TiGeTe6 (space group C2/m) was studied in r2SCAN+D4, where its holes' least distance to the next band, among the states near their edge equals 0.17 eV, its hole mass in the lightest direction equals 0.19 mₑ, its hole mass in the heaviest direction equals 5.32 mₑ, its holes' distance to the next band at their edge equals 0.37 eV and its complexity factor of the electrons equals 3.0. Within r2SCAN+U, MnPtI6 (space group R-3) is found to have a holes' least distance to the next band, among the states near their edge of 0.04 eV, a hole mass in the lightest direction of 0.68 mₑ, a hole mass in the heaviest direction of 3.18 mₑ and a holes' distance to the next band at their edge of 0.19 eV. Within r2SCAN+D4, trigonal BiSI (space group P3m1, No. 156) is found to have a holes' least distance to the next band, among the states near their edge of 0.34 eV, a hole mass in the lightest direction of 0.89 mₑ, a hole mass in the heaviest direction of 1.86 mₑ, a holes' distance to the next band at their edge of 0.50 eV and a greatest mass of either carrier in any direction of 2.13 mₑ. Within r2SCAN+D4, CdI2-type GeS₂ is found to have a holes' least distance to the next band, among the states near their edge of 0.16 eV, a hole mass in the lightest direction of 0.39 mₑ, a hole mass in the heaviest direction of 4.67 mₑ, a holes' distance to the next band at their edge of 0.35 eV and a mean electron mass within the layers of 0.30 mₑ. orthorhombic MoO₂S (space group Amm2, No. 38) was studied in r2SCAN+D4, where its holes' least distance to the next band, among the states near their edge equals 0.49 eV, its hole mass in the lightest direction equals 0.72 mₑ, its hole mass in the heaviest direction equals 2.78 mₑ, its holes' distance to the next band at their edge equals 0.65 eV and its mean mass of the heavier carrier equals 1.42 mₑ. Ga4GeSiS4 (space group P3m1) was studied in r2SCAN+D4, where its holes' least distance to the next band, among the states near their edge equals 0.00 eV, its hole mass in the lightest direction equals 0.28 mₑ, its holes' distance to the next band at their edge equals 0.00 eV and its mean hole mass within the layers equals 0.28 mₑ. Within r2SCAN+D4, triclinic Sb₃AsO₂S₄ (space group P1, No. 1) is found to have a holes' least distance to the next band, among the states near their edge of 0.17 eV, a hole mass in the lightest direction of 0.25 mₑ, a hole mass in the heaviest direction of 23.18 mₑ, a holes' distance to the next band at their edge of 0.24 eV, a mean hole mass within the layers of 0.35 mₑ and a distance from the electrons' edge to the other spin's of 0.00 eV. rhombohedral Lu₂CCl₂ (space group R-3m, No. 166) was studied in r2SCAN+D4, where its holes' least distance to the next band, among the states near their edge equals 0.00 eV, its hole mass in the lightest direction equals 1.66 mₑ, its holes' distance to the next band at their edge equals 0.00 eV and its mean electron mass within the layers equals 0.35 mₑ. α-GeSe (space group Pnma, No. 62) was studied in r2SCAN+D4, where its holes' least distance to the next band, among the states near their edge equals 0.22 eV, its hole mass in the lightest direction equals 0.06 mₑ, its hole mass in the heaviest direction equals 4.04 mₑ, its holes' distance to the next band at their edge equals 0.47 eV and its mean electron mass within the layers equals 0.21 mₑ. cubic Cs₂HgMnCl₆ (space group Fm-3m, No. 225) was studied in r2SCAN+U+rVV10, where its holes' least distance to the next band, among the states near their edge equals 0.64 eV, its hole mass in the lightest direction equals 0.59 mₑ, its hole mass in the heaviest direction equals 0.59 mₑ and its holes' distance to the next band at their edge equals 0.76 eV.